Computed values

IrBa₆O₂ (C2/m), (010)-oriented surface, 8.7 Å slab / PBEsol / workfunction: 2.25 eV
Cu4Si (I4/m) / LDA / density of states within about 0.2 eV of the Fermi energy: 0.251 states/eV per atom
GeSiCSn (Pmm2), (010)-oriented surface, 5.6 Å slab / HSE12s / density of states within about 0.2 eV of the Fermi energy: 0.326 states/eV per atom
AuWTa (P4/nmm), (100)-oriented surface, 4.9 Å slab / r2SCAN+SOC / density of states within about 0.2 eV of the Fermi energy: 0.547 states/eV per atom
Bi₂Sb₂S₃Se₃ (Pmc2₁), two-dimensional (2D) nanosheet, 2-layer-thick film / r2SCAN+D3(BJ) (remark: doubtful) / electron affinity (EA): 4.37 eV
CdPb₂O₂I₂ (C2/m), two-dimensional (2D) nanosheet, 1 monolayer / r2SCAN+rVV10 / electron affinity (EA): 2.93 eV
MoCrY₂CSi₂ (Cm), (010)-oriented surface, 5.6 Å slab / HSE06 (remark: doubtful: it includes the strain energy of another functional's geometry) / surface formation energy: 1.82 J m⁻²
AgCuIn2Se4 (I-42m), (100) surface, 8.9 Å film / r2SCAN+D3(BJ) / VBM depth below vacuum: 5.67 eV
Cu₄AgNiCo₆ (Cm) / PBEsol / calculated E_gap: 0.00 eV
Ge₅Si₉C₂ (Pm), Al_{Si} defect (site 4 of 9), 1 in every 18 substituted / r²SCAN / ΔE_sub: 0.81 eV
ZnSr₄Ba (P4/mmm), (101)-oriented surface, 11.6 Å slab / HSE06 (remark: doubtful: it includes the strain energy of another functional's geometry) / surface formation energy: 0.45 J m⁻²
NiSiP₂ (P3m1), (112̄0)-oriented surface, 6.9 Å slab / r2SCAN+rVV10 / calculated E_gap: 0.00 eV